DFT results

Crystal & Space group & Case & Method & Remark & Result \\
\hline
a 5-atom Ru cluster on Ru(0001) & - & lowest form found, unreacted with the surface & r2SCAN+rVV10 & this method missed its lab check; a larger cell may hold a lower, longer shape & E_detach (one atom to an isolated adatom) 0.95 eV \\
amorphous mixed oxide of indium, gallium and zinc in the atomic proportions 1:2:1 & - & O atom (bonded to 2 Ga and 1 Zn; 3.34 Å from the defect) at an O vacancy (charge +2; the missing O was bonded to 2 Ga and 1 Zn; nearest metals Zn at 2.2 Å, Ga at 2.3 Å, Ga at 2.3 Å, Ga at 3.0 Å and Ga at 3.2 Å) & r2SCAN & not checked against measurements; a learned potential made the glass; without the cell's charged background, about 0.2 eV higher per unit of positive charge; with the core hole its sign may differ & O 1s binding energy shift without final-state effects, relative to the O average in the defect-free film 0.14 eV; change in the atom's initial-state O 1s binding energy on introducing the defect 0.07 eV \\
2L SnSe2 with antiparallel AbC-AcB stacking order & - & under a vertical pressure of 1 GPa, sites lettered from the bottom, anions in capitals & rev-vdW-DF2 & not checked against measurements & potential step (top vacuum minus bottom vacuum) 39.1 mV; in-plane rigid-layer mode frequency 22.4 1/cm; interlayer breathing mode frequency in the rigid-layer approximation 33.9 1/cm; average electrostatic potential at the top-layer atoms relative to the bottom-layer atoms 44.5 mV \\
amorphous SiO2 with 4.1 OH per nm² & - & reaction tBuCOOH → O2CtBu* + H* (by O-H scission, opening one of the surface's Si-O bonds; tBuCOOH = pivalic acid), 1.45 nm² cell, gas at 10 Pa & transition-state theory on rev-vdW-DF2//r2SCAN+rVV10 & this method missed its lab check on sticking probabilities; one patch of a glass that a learned potential made; the product can fall back, so it assumes a further step that takes 1 s; the slab has a lower form; with estimated vibrations & log₁₀ of the net reaction rate per surface site (s⁻¹) at 150 °C, side reactions ignored -10.1; log₁₀ of the net reaction rate per surface site (s⁻¹) at 250 °C, side reactions ignored -11.0; log₁₀ of the net reaction rate per surface site (s⁻¹) at 350 °C, side reactions ignored -11.6; log₁₀ of the net reaction rate per surface site (s⁻¹) at 450 °C, side reactions ignored -12.1 \\
clean Pt(111) & - & C atom (in C9H9O3Ru; bonded to 2 H, C and Ru; C-C 1.44 Å, C-Ru 2.20 Å) of the adsorbed product of the step Ru(dmbd)(CO)3 → C9H9O3Ru* + H* (Ru(dmbd)(CO)3 dissociates at a C-H bond of one of the diene's methyls; dmbd = 2,3-dimethylbutadiene), coverage 0.94 per nm² & RPBE ΔSCF on r2SCAN+rVV10 geometries & its lab check passed, but had no case like this; the program warned about the relaxation's electronic state; the product may have lower forms & carbon 1s electron binding energy below the Fermi level after calibration against a single experimental peak 283.38 eV \\
elemental silicon & - & S_Si–Cl_i center, net spin 0 μB at charge +1 and 1 μB at charge 0 & HISS & it has rearranged away from the named sites; one vibration describes it poorly; from an extrapolated curve; such barriers missed their lab check, and real ones can be far lower & electron capture barrier E_b (classical, CCD, initial charge state q = +1) 0.02 eV; activation barrier for capture of an electron at charge +1, Marcus model 0.01 eV \\
tungsten monocarbide & P-6m2 & unsupported nanowire of diameter 0.87 nm with its axis along [0001], made, 16 atoms per repeat, as W8C8, 300 K, current along the wire & r2SCAN & not checked against measurements; magnetic here, unlike the bulk, perhaps spuriously & ballistic conductance G_b 6.38 G₀; G_ballistic/A 0.840 ×10¹⁵ S/m²; ballistic conductance per unit area relative to bulk 3.79; electrical conductivity normalized to the bulk value for the same constant relaxation time 2.98; ratio of majority-spin to total ballistic conductance 55 % \\
the aqueous cleavage of the Ge-H bond of GeH3-H by OH⁻ & - & 3 further explicit waters, etchant at 1 mol/L, associative path & r2SCAN-D4/SMD//B3LYP-D4 & this method missed its lab check; the change with temperature is unreliable; rough, as its top isn't a saddle; ωB97M-V's barriers for Ge and SiGe are far above those from measured etch rates & log10(k_Eyring/s⁻¹) per bond at 80 °C with 1 mol/L etchant -5.5 \\
a-Ta2O5 with a surface OH coverage of 4.7 per nm² & - & MoO2Cl2 adsorbed on a full inhibitor layer of ethanol (bound by EtOH + OH* → C2H5O* + H2O; 4.7 per nm²), 1.27 nm² cell & optB88-vdW//r2SCAN+rVV10 & not checked against measurements; one patch of a glass that a learned potential made; the slab has a lower form & adsorption energy of the intact molecule, negative when bound -0.91 eV \\
zinc-blende SiGe & F-43m & Ni on Si's site, an ordered alloy, net spin 1 μB at charge +1 and 2 μB at charge 0 & HISS & the same atoms are lower as another defect; the spin is unsure; such values missed their lab check & lattice relaxation energy in charge state +1, starting from the relaxed structure of charge state 0 0.09 eV; Huang–Rhys factor for lattice relaxation after the charge-state change 0 → +1, evaluated in charge state +1 6.4; 1D effective phonon energy ħΩ, charge +1, +1/0 CCD 14 meV; lattice relaxation energy in charge state 0, starting from the relaxed structure of charge state +1 0.13 eV; Huang–Rhys factor for lattice relaxation after the charge-state change +1 → 0, evaluated in charge state 0 9.6; 1D effective phonon energy ħΩ, charge 0, +1/0 CCD 13 meV \\
180-degree domain wall lying in (010) in ferroelectric Pca21 HfO2 & - & with the tetragonal pattern kept and the polar layers in register, at -2% biaxial strain across the polar axis & LDA on r2SCAN+rVV10 geometries & not checked against measurements & DW energy 512.6 mJ/m²; coherent domain-wall motion barrier per step, with O kept in its cation tetrahedron 22.5 mJ/m² \\
interstitial Mo inside the layer in free-standing monolayer MoS2 (2H) under 4% biaxial tension & - & - & dielectric-dependent range-separated hybrid r2SCAN & such values missed their lab check & (+/0) CTL above the VBM 0.41 eV; (+/0) CTL below the CBM 1.35 eV; ε(+1/0) vs. vacuum -5.95 eV \\
anatase TiO2 with 4 Hf for Ti in 8 formula units & - & one quasi-random cell, stress-free, space group P21 & PBEsol & not checked against measurements & lowest Γ-point optical phonon frequency (24-atom cell, no LO-TO splitting) 40 1/cm; highest long-wavelength optical phonon frequency (24-atom cell, no longitudinal-transverse splitting) 856 1/cm \\
reaction SiHBr3(g) + e⁻ → SiBr3⁻(g) + H(g) & - & - & PBE0-D3(BJ)//ωB97X-D3(BJ) & not checked against measurements & 0 K thermochemical limit for the reaction 0.53 eV \\
Mo–H bond cleavage in adsorbed MoH on Mo(110), leaving Mo* and H* & - & - & RPBE//rev-vdW-DF2 & this method puts whole depositions too far uphill & ΔE of reaction with adsorbates at infinite separation -0.16 eV \\
a-InGaZnO4 (cooling rate 3 K/ps) & - & O atom (bonded to 2 In, 1 Ga and 1 Zn at 1.87 to 2.29 Å), defect-free, quenched sample 8 & LAK on r2SCAN geometries & such values missed their lab check; a learned potential made the glass & nuclear quadrupole coupling constant C_Q of ¹⁷O -1.96 MHz \\
Hf on W's site beside a vacancy of Se in free-standing monolayer 2H-WSe2 & - & - & rev-vdW-DF2 & not checked against measurements & association energy for neutral pair from neutral constituents (energy cost of separating the pair) 0.16 eV \\
reaction cyclo[C(CH2CH3)(SiCl)CHCHCHCH]* → (EtCp)* + SiCl* on Ni/Si-terminated NiSi(010) (axes b < a < c) & - & - & rev-vdW-DF2 & - & TS C···Si distance (bond cleavage) 2.84 Å; TS imaginary mode frequency with a frozen slab (absolute value) 127 1/cm; net charge on the adsorbate at the saddle point (Bader partitioning) -1.25 e; ZPE difference between transition state and initial state -0.06 eV \\
the gas-phase dissociation NMe → N + CH3 & - & - & B2GP-PLYP-D3(BJ)//ωB97X-D3(BJ) & not checked against measurements & energy required to break the bond at T = 0 K 3.07 eV \\
hydroxylated (001) surface of anatase TiO2 with 4.7 terminal OH groups per nm² & - & Cl atom (in Cl3Hf; bonded to Hf; Cl-Hf 2.34 Å) of the adsorbed product of the step O-H* + HfCl4 → O-HfCl3* + HCl, coverage 0.78 per nm² & PBEsol ΔSCF on r2SCAN+rVV10 geometries & its lab check passed, but had no case like this; the real surface's full reconstruction is left out; the product may have lower forms & Cl 2p3/2 XPS binding energy referred to the vacuum level of the surface before adsorption and calibrated to a single measured peak 204.55 eV \\
gaseous Rh(NH3) & - & name: amminerhodium & binary-encounter-Bethe (BEB) theory on Hartree-Fock orbitals with an ωB97M-V threshold & not checked against measurements; Hartree-Fock's electronic state may differ from DFT's & total cross section for ionization by electron impact at 50 eV 9.38 Å²; total cross section for ionization by electron impact at 70 eV 9.57 Å²; total cross section for ionization by electron impact at 100 eV 9.21 Å²; total cross section for ionization by electron impact at 200 eV 7.37 Å²; total cross section for ionization by electron impact at 500 eV 4.42 Å²; total cross section for ionization by electron impact at 1000 eV 2.71 Å² \\
gaseous [B(nPr)3]2 & - & - & PBE0-D3(BJ) & - & B-C internuclear separation (center-ligand) 1.571 Å; partial charge on the central B from IAO population analysis 0.36 e; net Bader charge on the B center 1.99 e; M–M distance, where M is the central atom 3.908 Å \\
amorphous WO3 with 4.1 × 10¹⁴ OH/cm² (model of W native oxide) & - & reaction O-H* + MoO2(acac)2 → O-MoO(OH)(acac)2* (MoO2(acac)2 = bis(acetylacetonato)dioxomolybdenum), 1.46 nm² cell, gas at 10 Pa & transition-state theory on rev-vdW-DF2//r2SCAN+rVV10 & this method missed its lab check on sticking probabilities; a lower path may exist; one patch of a glass that a learned potential made; the product can fall back, so it assumes a further step that takes 1 s; with estimated vibrations & log₁₀ of the net reaction rate per surface site (s⁻¹) at 150 °C, side reactions ignored -11.7; log₁₀ of the net reaction rate per surface site (s⁻¹) at 250 °C, side reactions ignored -12.8; log₁₀ of the net reaction rate per surface site (s⁻¹) at 350 °C, side reactions ignored -13.6; log₁₀ of the net reaction rate per surface site (s⁻¹) at 450 °C, side reactions ignored -14.2 \\
gallium mononitride & - & Ru_i, charge +2 & r2SCAN & such values missed their lab check & N 1s BE(defective) − BE(pristine), initial state only, 3-atom mean for the lower-valued of 2 kinds of site at 2.2 Å from the defect centre 1.28 eV; nitrogen 1s initial-state chemical shift in binding energy, referenced to the perfect lattice and averaged over the 2 atoms in the higher-valued of 2 distinct sets lying 2.2 Å from the centre of the defect 1.40 eV; defect-induced change in the 1s binding energy of one nitrogen atom 2.3 Å from the center of the defect (initial-state model, relative to the perfect crystal) 1.41 eV \\